Density, by material and method

spinel CuCr2Te4. Calculations give 6.51 g/cm³ with r²SCAN+rVV10, 6.39 g/cm³ with GGA-PBE and 6.41 g/cm³ with r²SCAN. In the lab it is 6.67 g/cm³ (spinel).

K2NaRhF6 (Fm-3m). Calculations give 3.66 g/cm³ with r²SCAN, 3.559 g/cm³ with HSE and 3.635 g/cm³ with GGA-PBEsol. In the lab it is 3.57 g/cm³ (elpasolite, powder).

PuIn3 (Pm-3m). Calculations give 9.72 g/cm³ with r²SCAN and 10.25 g/cm³ with GGA-PBEsol. Experiment gives 9.9 g/cm³ (partially ordered AuCu3 type, X-ray).

SrI2-type EuI2. Calculations give 5.87 g/cm³ with GGA-PBEsol and 5.67 g/cm³ with r²SCAN+rVV10. Experiment gives 5.503 g/cm³ (orthorhombic).